Computed values

[PET-OMat-S (machine-learned potential)] Ni-Ag-Cu-In compound Ni4AgCuIn2 (Pm, #6): lowest Γ-point phonon frequency excluding acoustic modes (imaginary reported as negative) = 56.12 cm-1
[DFT-PBEsol] MgCu2-type ScAl2: lowest Γ-point phonon frequency excluding acoustic modes (imaginary reported as negative) = 159.6 cm-1
[DFT (r2SCAN)] Pb2SeTe (P4mm): lowest Γ-point phonon frequency excluding acoustic modes (imaginary reported as negative) = -41.39 cm-1
[CHGNet 0.3.0 (machine-learned potential)] CuGaS2 (copper gallium sulfide) (P4/mmm, #123): lowest Γ-point phonon frequency excluding acoustic modes (imaginary reported as negative) = -151.0 cm-1
[DFT-PBEsol] GeBi2Te4, sheet, +1% biaxial strain in its plane: lowest Γ-point phonon frequency excluding acoustic modes (imaginary reported as negative) = 31.14 cm-1
[DFT-PBEsol] InGaSb2 (indium gallium antimonide) (P3m1, #156), -1% biaxial strain parallel to (0001): lowest Γ-point phonon frequency excluding acoustic modes (imaginary reported as negative) = 29.43 cm-1
[PET-OMat-S (machine-learned potential)] L10 FePt (P4/mmm, #123), biaxially strained by +1.5% in the (001) plane, cell otherwise fixed: lowest Γ-point phonon frequency excluding acoustic modes (imaginary reported as negative) = 175.0 cm-1
[DFT-PBEsol] tetragonal chalcocite (Cu2S), -1% uniaxial strain parallel to [110]: lowest Γ-point phonon frequency excluding acoustic modes (imaginary reported as negative) = 52.27 cm-1
[DFT-PBE] cubic Laves phase ZrZn2: lowest Γ-point phonon frequency excluding acoustic modes (imaginary reported as negative) = 97.82 cm-1
[PET-OMat-S (machine-learned potential)] Ti2RuFeO6 (titanium ruthenium iron oxide) (R3, #146) (remark: doubtful: it relaxed to a cell whose proportions differ from the given one's by over 8%): lowest Γ-point phonon frequency excluding acoustic modes (imaginary reported as negative) = 87.41 cm-1
[AM05] Cd2SeTe (R3m, #160): lowest Γ-point phonon frequency excluding acoustic modes (imaginary reported as negative) = 32.33 cm-1
[DFT-PBEsol] B3Sb2As (Imm2, #44): lowest Γ-point phonon frequency excluding acoustic modes (imaginary reported as negative) = 121.9 cm-1
[AM05] PbCdSeTe (R3m, #160): lowest Γ-point phonon frequency excluding acoustic modes (imaginary reported as negative) = 52.53 cm-1
[DFT-PBEsol] Ba2HfZrO6 (barium hafnium zirconium oxide) (P4/mmm, #123): lowest Γ-point phonon frequency excluding acoustic modes (imaginary reported as negative) = 84.84 cm-1, ε∞ (isotropic average) = 4.837
[DFT (r2SCAN)] tetragonal BaTiO3: lowest Γ-point phonon frequency excluding acoustic modes (imaginary reported as negative) = -128.2 cm-1, ε∞ (isotropic average) = 5.459, directionally averaged long-wavelength refractive index = 2.336, birefringence n∥ − n⊥ relative to the optic axis = -0.151; vs expt.: electronic permittivity 5.8 (square of refractive index), refractive index 2.365 (at 546 nm), size of the birefringence 0.055 (tetragonal, single crystal, at 589 nm, 298 K)
[DFT (LDA)] CsKO (cesium potassium oxide) (F-43m, #216), -0.8% biaxial strain parallel to (111): lowest Γ-point phonon frequency excluding acoustic modes (imaginary reported as negative) = 130.4 cm-1, ε∞ (isotropic average) = 4.066
[PET-OMat-S (machine-learned potential)] SrLi2Si2 (strontium lithium silicide) (I4/mmm, #139): lowest Γ-point phonon frequency excluding acoustic modes (imaginary reported as negative) = 126.3 cm-1
[Stillinger-Weber (force field)] Cd2SSe (P-4m2, #115), biaxially strained by +4.5% in the (001) plane, cell otherwise fixed: lowest Γ-point phonon frequency excluding acoustic modes (imaginary reported as negative) = 112.7 cm-1
[EAM (force field)] PdAu (R-3m), +2.4% biaxial strain in the (0001) plane: lowest Γ-point phonon frequency excluding acoustic modes (imaginary reported as negative) = 74.37 cm-1
[DFT-PBE] Ge3Si (P3m1, #156), shear strain of +1.8% between the [1-100] and [0001] directions: lowest Γ-point phonon frequency excluding acoustic modes (imaginary reported as negative) = 62.52 cm-1
[DFT-PBEsol] NiAs-type PtSn (P6_3/mmc, #194): lowest Γ-point phonon frequency excluding acoustic modes (imaginary reported as negative) = 76.98 cm-1
[GFN1-xTB (tight binding)] B6N5Sb (P-62m): lowest Γ-point phonon frequency excluding acoustic modes (imaginary reported as negative) = -225.7 cm-1
[EAM (force field)] purple plague (Al2Au) (Fm-3m, #225): lowest Γ-point phonon frequency excluding acoustic modes (imaginary reported as negative) = 166.5 cm-1
[rev-vdW-DF2] cubic CsGeBr3 (Pm-3m, #221): lowest Γ-point phonon frequency excluding acoustic modes (imaginary reported as negative) = -70.54 cm-1
[PBE+D3(BJ)] 2H-WSe2 (P63/mmc): lowest Γ-point phonon frequency excluding acoustic modes (imaginary reported as negative) = 26.56 cm-1, ε∞ (isotropic average) = 13.08
[PET-OMat-S (machine-learned potential)] Cs2BaZrS4 (cesium barium zirconium sulfide) (P-3m1, #164): lowest Γ-point phonon frequency excluding acoustic modes (imaginary reported as negative) = 26.87 cm-1
[PET-OMat-S (machine-learned potential)] PdNiGe2 (palladium nickel germanide) (Pmn2_1, #31): lowest Γ-point phonon frequency excluding acoustic modes (imaginary reported as negative) = 82.40 cm-1
[DFT (LDA)] ScGaSb2 (scandium gallium antimonide) (P3m1, #156), constrained to the AlGaSb2 lattice: lowest Γ-point phonon frequency excluding acoustic modes (imaginary reported as negative) = -27.45 cm-1
[PET-OMat-S (machine-learned potential)] In7AlAs3Sb5 (P3m1, #156): lowest Γ-point phonon frequency excluding acoustic modes (imaginary reported as negative) = 18.25 cm-1
[PET-OMat-S (machine-learned potential)] InBNAs (R3m): lowest Γ-point phonon frequency excluding acoustic modes (imaginary reported as negative) = 96.79 cm-1
[DFT-PBEsol] ScInN2 (scandium indium nitride) (P4/mmm, #123), shear strain of +2.25% between the [100] and [001] directions: lowest Γ-point phonon frequency excluding acoustic modes (imaginary reported as negative) = 149.4 cm-1
[MACE-MPA-0 (machine-learned potential)] Bi2FeGaO6 (bismuth iron gallium oxide) (R3, #146): lowest Γ-point phonon frequency excluding acoustic modes (imaginary reported as negative) = 83.37 cm-1